Calculated properties

Calculations on Pb2LaVO6 in Pmm2 with PBEsol yield a volume of 16.4 Å3/atom.
Calculations on ordered ScIn0.5Al0.5O3 in R3 (pressurized to 2 GPa) with r2SCAN yield a volume of 11.0 Å3/atom.